Simulation summary

Crystal & Space group & Theory & Result \\
\hline
monoclinic Sr$_2$P$_2$S$_6$ & P2$_1$/c, monoclinic & r²SCAN+rVV10 & largest Brillouin figure n⁷p²/ρv 1069.9 10⁻⁹ m² s/kg; change of the mean refractive index with pressure 30.72 10⁻³ per GPa; largest stress-optic coefficient 17.83 per TPa; largest acousto-optic figure of merit for longitudinal sound 38.8 10⁻¹⁵ s³/kg \\
cubic cesium ytterbium bromide (CsYbBr$_3$) & Pm$\bar{3}$m, cubic & r²SCAN+rVV10 & largest Brillouin figure n⁷p²/ρv 775.5 10⁻⁹ m² s/kg; change of the mean refractive index with pressure 38.67 10⁻³ per GPa; largest stress-optic coefficient 19 per TPa; largest acousto-optic figure of merit for longitudinal sound 49.33 10⁻¹⁵ s³/kg \\
orthorhombic Rb$_2$AuBrF$_8$ & Immm, orthorhombic & r²SCAN+rVV10 & largest Brillouin figure n⁷p²/ρv 175 10⁻⁹ m² s/kg; change of the mean refractive index with pressure 17.98 10⁻³ per GPa; largest acousto-optic figure of merit for longitudinal sound 13.47 10⁻¹⁵ s³/kg \\
Cs3Hg2Cl7 & I4/mmm & r²SCAN+rVV10 & largest Brillouin figure n⁷p²/ρv 283.7 10⁻⁹ m² s/kg; change of the mean refractive index with pressure 17.63 10⁻³ per GPa; largest stress-optic coefficient 29.43 per TPa; largest acousto-optic figure of merit for longitudinal sound 26.8 10⁻¹⁵ s³/kg \\
orthorhombic BaAgP$_3$O$_9$ & P2$_1$2$_1$2$_1$, orthorhombic & r²SCAN+rVV10 & largest Brillouin figure n⁷p²/ρv 154 10⁻⁹ m² s/kg; change of the mean refractive index with pressure 12.55 10⁻³ per GPa; largest stress-optic coefficient 7.04 per TPa; largest acousto-optic figure of merit for longitudinal sound 8.27 10⁻¹⁵ s³/kg \\
orthorhombic Cs$_2$GeBrCl$_3$ & Aem2, orthorhombic & r²SCAN+rVV10 & largest Brillouin figure n⁷p²/ρv 4227.6 10⁻⁹ m² s/kg; change of the mean refractive index with pressure 88.19 10⁻³ per GPa; largest stress-optic coefficient 78.46 per TPa; largest acousto-optic figure of merit for longitudinal sound 328.2 10⁻¹⁵ s³/kg \\
SmRhO3 & Pnma & DFT-r2SCAN & largest Brillouin figure n⁷p²/ρv 400.9 10⁻⁹ m² s/kg; change of the mean refractive index with pressure -4.18 10⁻³ per GPa; largest stress-optic coefficient 18.01 per TPa; largest acousto-optic figure of merit for longitudinal sound 21.39 10⁻¹⁵ s³/kg \\
orthorhombic Cs$_2$TiOF$_4$ & Pna2$_1$, orthorhombic & r²SCAN+rVV10 & largest Brillouin figure n⁷p²/ρv 121.3 10⁻⁹ m² s/kg; change of the mean refractive index with pressure 16.89 10⁻³ per GPa; largest stress-optic coefficient 3.4 per TPa; largest acousto-optic figure of merit for longitudinal sound 8.78 10⁻¹⁵ s³/kg \\